Simulation summary

1. non-crystalline InGaZnO₄ formed by cooling at 270 kelvin per picosecond, O atom (bonded to 1 In, 1 Ga and 2 Zn at 1.98 to 2.15 Å), defect-free, quenched sample 6: r²SCAN (remark: such values missed their lab check; a learned potential made the glass) quadrupole coupling C_Q of ¹⁷O -2.75 MHz, field-gradient asymmetry η 0.12
2. clean (111)-oriented platinum surface, one impact of a neutral 6.8 eV Xe atom, incident at 45° from the normal, on a line that passes 1.63 Å from Pt at the top and 1.95 Å from Pt at the top, slab at 0 K, depths below the host's highest atom, negative above it: r2SCAN molecular dynamics (remark: one trajectory, not a mean) gain in potential energy (at 132.3 fs) 2.69 eV, gain in potential energy (at 189.7 fs) 1.97 eV, gain in potential energy (at 244.4 fs) 1.88 eV, gain in potential energy (at 298.7 fs) 1.66 eV, gain in potential energy (at 353.4 fs) 1.01 eV, gain in potential energy (at 394.4 fs) 0.72 eV
3. gaseous Mo(NtBu)Cl⁺, triplet, cation of: (tert-butylimido)chloromolybdenum: ωB97X-D3(BJ) Mo-N distance 1.656 Å, Mo-Cl distance 2.217 Å, Cl-Mo-N angle 108 degrees
4. gas-phase dissociative ionization e⁻ + AlCpCl → AlCp + Cl⁺ + 2 e⁻: B2GP-PLYP-D3(BJ)//ωB97X-D3(BJ) (remark: not checked against measurements) thermochemical threshold energy at 0 K 15.62 eV
5. Ta-doped InGaZnO₄ (R3m, 25% of Zn sites substituted, 3.1×10²¹ cm⁻³), crystal with Ga and Zn in separate layers, periodic array of neutral dopants, at the undoped r2SCAN lattice, site symmetry m, no spin-orbit coupling: r²SCAN (remark: the same calculation in HSE06 missed its lab check; another form is close in energy, and other methods may prefer it) optical effective mass of the electrons 0.835 m_e, unscreened plasma energy 3.18 eV
6. BRh₂ (space group Pnma): RPBE//rev-vdW-DF2 (remark: not checked against measurements) harmonic enthalpy of formation at 298 K -0.227 eV/atom
7. hydrogen interstitial near the interface between orthorhombic Hf₀.₅Zr₀.₅O₂(100) and amorphous SiO₂, 1.4 Å into the amorphous SiO2 from interface 2, bonded to 1 O at charge +1, bonded to 1 Hf + 1 Zr at charge -1: HSE06 (remark: one site in one model; shallow levels aren't counted; its depth differs with its charge) stable charge with the Fermi level at the VBM of orthorhombic Hf0.5Zr0.5O2 1 e, stable charge with the Fermi level at the CBM of orthorhombic Hf0.5Zr0.5O2 -1 e
8. gaseous RuCl4: ωB97X-D3(BJ) (remark: a ground state's spin is unsure) dipole moment 0.01 D
9. bare TiN(100), reaction Ru(chd)(CO)3 → Ru(chd)(CO)2* + CO* (Ru(chd)(CO)3 = tricarbonyl(1,3-cyclohexadiene)ruthenium) at a full inhibitor layer of acetic acid (bound by AcOH → C2H3O2* + ½ H2; 5.6 per nm²), 1.78 nm² cell, gas at 10 Pa: transition-state theory on optB88-vdW//r2SCAN+rVV10 (remark: not checked against measurements; from a constrained structure, not a true saddle; its electronic state is in doubt; the final products' energy is unknown; with estimated vibrations) log10 of the net rate per site in s⁻¹, ignoring competing reactions (150 °C) -39.7, log10 of the net rate per site in s⁻¹, ignoring competing reactions (250 °C) -32.6, log10 of the net rate per site in s⁻¹, ignoring competing reactions (350 °C) -27.8
10. adsorbate-free (111) surface of CoSi₂ with Si/Co/Si as its top three atomic layers, C atom (bonded to H, N and C) of intact adsorbed pyrrole, coverage 0.91 per nm²: PBEsol ΔSCF on r2SCAN+rVV10 geometries (remark: its lab check passed, but had no case like this) core-level C 1s binding energy (from the Fermi level, calibrated to one measured line) 285.13 eV
11. Al₇InN₈ (space group Cm), molybdenum atom occupying an aluminum lattice site (Mo_Al), an ordered alloy, on the 4b site with 4 N neighbours at a mean 1.90 Å, with the pure elements as reservoirs: HSE06 (remark: a hybrid suits this metal reservoir poorly; not checked against measurements) formation energy with Fermi level at valence band top (charge -1) 9.19 eV
12. dissociative electron ionisation of an isolated CCl₂I molecule giving neutral CClI, Cl⁺ and 2 outgoing electrons: r2SCAN-D4//ωB97X-D3(BJ) (remark: not checked against measurements) thermochemical threshold energy at 0 K 16.18 eV
13. α-cristobalite SiO2(101) with 4.9 single silanols per nm², band of the O-H stretch of hydrogen-bonded OH bonded to Si (the higher in wavenumber of 2 such; one mode per cell) at the reacting site after the step Hf-O-H* + SiCl4 → Hf-O-SiCl3* + HCl (earlier: HfCl4 binds at O-H and loses Cl as HCl, then H2O replaces the grafted group's Cl with OH, releasing HCl (three times)), 1.6 nm² cell: r2SCAN+rVV10 (remark: such values missed their lab check in r2SCAN+rVV10; the product may have lower forms) harmonic wavenumber 3481 cm-1, harmonic wavenumber with D in place of H 2542 cm-1
14. β-N₄Si₃ (space group P6₃/m), carbon–oxygen defect pair (C_N–O_N), charge 0, on the N site with 3 Si at 1.73 to 1.74 Å and the N site with 3 Si at 1.73 Å, atom: O with 3 Si at 1.75 to 1.86 Å, part of the defect: r²SCAN Bader charge of O (ground state) -1.69 e
15. adsorbed H atom on H-precovered Ru(0001), precoverage 7.5 × 10¹⁴ cm⁻², 1.59 nm² cell: RPBE//rev-vdW-DF2 (remark: the same calculation in rev-vdW-DF2 missed its lab check on clean surfaces; the clean surface's cell may differ in width) change in adsorption energy from the clean surface (positive if weaker) 0.07 eV
16. amorphous-phase ZrSi₂, melt-quenched: r2SCAN on PBEsol geometries (remark: a learned potential made the glass) rough share of the projected density of states at the Fermi level (on Zr) 70 %, rough share of the projected density of states at the Fermi level (on Si) 30 %
17. insertion channel of the gas-phase SiH₂ + SiHCl₃ reaction leading to SiH₂ClSiHCl₂: transition-state theory with Eckart tunneling on PW6B95-D3(BJ)//ωB97X-D3(BJ) (remark: the same calculation in ωB97M-V missed its lab check on rates; overstated, as the saddle lies below the reactants; may be far slower at low pressure) log10 of the rate constant in cm³ molecule⁻¹ s⁻¹ (100 °C, high-pressure limit) -9.8, log10 of the rate constant in cm³ molecule⁻¹ s⁻¹ (200 °C, high-pressure limit) -10.4, log10 of the rate constant in cm³ molecule⁻¹ s⁻¹ (300 °C, high-pressure limit) -10.8, log10 of the rate constant in cm³ molecule⁻¹ s⁻¹ (400 °C, high-pressure limit) -11.2
18. Al-terminated L12 Al3Sc(100) with a flat, clean surface, 134 Å² surface cell: r²SCAN (remark: not checked against measurements) fraction of reflected electrons that keep their in-plane wavevector 1, fraction of electrons reflected into another band 0.04
19. formation of the LuO⁺/F⁻ ion pair in electron collisions with free LuOF molecules: ωB97M-V//ωB97X-D3(BJ) (remark: not checked against measurements) thermochemical threshold energy at 0 K 9.19 eV
20. m-HfO₂(010) between two W(110) contacts (5.6 extra O/nm²), model's 13 O atoms bonded to two Hf and two W in the monoclinic HfO2(010) in a stack: PBEsol on r2SCAN geometries (remark: atoms' shifts narrowly missed their lab check; one small model of the interface; the shift's zero is unsure by a few tenths of an eV) mean initial-state O 1s binding-energy shift (relative to the mean line 3 to 5.5 Å from the metal in the monoclinic HfO2(010)) 0.50 eV, lowest initial-state O 1s binding-energy shift (relative to the mean line 3 to 5.5 Å from the metal in the monoclinic HfO2(010)) 0.14 eV, highest initial-state O 1s binding-energy shift (relative to the mean line 3 to 5.5 Å from the metal in the monoclinic HfO2(010)) 0.79 eV
21. bare TiN(100) versus amorphous Si3N4 with 4.3 NH2 and 4.3 NH per nm², initial uptake of (2,4-dimethylpentadienyl)(ethylcyclopentadienyl)ruthenium after the inhibitor acetic acid (100 Pa; a full layer wherever it stays), precursor at 10 Pa: transition-state theory on optB88-vdW//r2SCAN+rVV10 (no better than guessing on published processes) (remark: r2SCAN+rVV10 missed its lab check on sticking probabilities; first steps on ideal surfaces, not a film's selectivity; one patch of a glass that a learned potential made; the slab has a lower form; this approach missed its lab check on selectivity; uptake on Si3N4 is rough; uptake on TiN(100) may be too low) log10 of the uptake rate on TiN(100) over that on Si3N4 (150 °C) -38.1, log10 of the uptake rate on TiN(100) over that on Si3N4 (250 °C) -30.9, log10 of the uptake rate on TiN(100) over that on Si3N4 (350 °C) -26.1
22. reaction Ir(C2H4)2(Cp)* → Ir(C2H4)2* + (Cp)* on Ir(211): harmonic transition-state theory on rev-vdW-DF2 (remark: this method missed its lab check on barriers; it probably has a faster way to split; DFT didn't follow the whole path) log10 of the forward rate constant in s⁻¹ (200 °C) 8.1, log10 of the forward rate constant in s⁻¹ (300 °C) 9.0, log10 of the forward rate constant in s⁻¹ (400 °C) 9.7, log10 of the backward rate constant in s⁻¹ (300 °C, per site at unit coverages) -10.5, log10 of the reaction probability per collision from the gas (300 °C) 0.0
23. gaseous Al(OEt)2, name: diethoxoaluminium: binary-encounter-Bethe (BEB) theory on Hartree-Fock orbitals with an ωB97M-V threshold (remark: not checked against measurements) total electron-impact ionization cross section at 50 eV 15.1 Å², total electron-impact ionization cross section at 70 eV 16.2 Å², total electron-impact ionization cross section at 100 eV 16.0 Å², total electron-impact ionization cross section at 200 eV 12.9 Å², total electron-impact ionization cross section at 500 eV 7.65 Å², total electron-impact ionization cross section at 1000 eV 4.66 Å²
24. the reaction SiHBr2* → SiBr2* + H* on Si-terminated C49-TiSi2(021) (axes a < c < b): RPBE//rev-vdW-DF2 activation barrier from the adsorbed reactant 0.47 eV
25. dissociative electron ionisation of an isolated CHI molecule giving neutral CI, H⁺ and 2 outgoing electrons: CCSD(T)//ωB97X-D3(BJ) (remark: a ground state's spin is unsure; spin-contaminated) thermochemical threshold energy at 0 K 17.01 eV
26. gaseous BMe2(StBu), name: (tert-butanethiolato)dimethylborane: r2SCAN-D4//ωB97X-D3(BJ) (remark: not checked against measurements; the ion is at best metastable) adiabatic electron affinity -0.38 eV, anion vertical detachment energy 0.53 eV
27. amorphous In-Ga-Zn-O (In:Ga:Zn = 3:1:1), O atom (bonded to 3 In and 1 Ga; 3.78 Å from the defect) at an O vacancy holding one H (charge -1; as H on metal; the missing O was bonded to 2 In and 1 Zn; nearest metals In at 1.6 Å, In at 2.1 Å, In at 2.2 Å, Zn at 2.6 Å and Zn at 3.1 Å): HSE06 on r2SCAN geometries (remark: such values missed their lab check; a learned potential made the glass; it may ionize in a larger cell; metals trap two of the electrons, and in HSE06 such forms are almost never as stable as charge +1; the sign means little, as η is near 1) quadrupole coupling C_Q of ¹⁷O -2.69 MHz
28. Σ21 (541)[-111] symmetric tilt grain boundary in fcc Rh: r²SCAN (remark: a lower structure may exist) shortest Rh-Rh distance 2.34 Å
29. Mo (110), bare, reaction Mo(cht)(CO)3 → Mo(cht)(CO)2* + CO* (Mo(cht)(CO)3 = tricarbonyl(cycloheptatriene)molybdenum) at a full inhibitor layer of butylphosphonic acid (bound by BuPO3H2 → PC4H10O3* + ½ H2; 5.9 per nm²), less one molecule per cell,, 1.54 nm² cell, gas at 10 Pa: transition-state theory on rev-vdW-DF2//r2SCAN+rVV10 (remark: not checked against measurements; from a constrained structure, not a true saddle; the inhibitors move aside, over an unknown barrier; the reference layer relaxed to a lower form; with estimated vibrations) log10 of the rate constant of the reaction from the adsorbed state in s⁻¹ (250 °C) -67.4
30. hydroxylated m-ZrO₂(1̄11) with 4.5 bridging OH groups per nm², reaction O-H* + SiH(NMe2)3 → O-SiH(NMe2)2* + HNMe2 (first ligand exchange), 1.33 nm² cell: RPBE//r2SCAN+rVV10 (remark: not checked against measurements; a more strongly bound state lies off this path) adsorption energy before reaction (negative if bound) 0.37 eV
31. 4H-SiC (space group P63mc), interstitial Si, 4H polytype, charge +2, atom: Si with 3 C at 1.86 Å and 6 Si at 2.30 to 2.36 Å, part of the defect: PBEsol ΔSCF on r2SCAN geometries (remark: such values missed their lab check; the frozen core may make Si's shifts 10 to 20% too large) core-level Si 2p binding-energy shift (relative to the mean over Si's sites in the perfect crystal) 0.85 eV
32. an isolated pair of neutral Mg and Ta atoms, lowest electronic state found, spin-unrestricted: scalar-relativistic r2SCAN net number of unpaired spins (1.2 Å apart) 5, net number of unpaired spins (1.3 Å apart) 5, net number of unpaired spins (1.4 Å apart) 1, net number of unpaired spins (1.5 Å apart) 1, net number of unpaired spins (1.6 Å apart) 1, net number of unpaired spins (2 Å apart) 5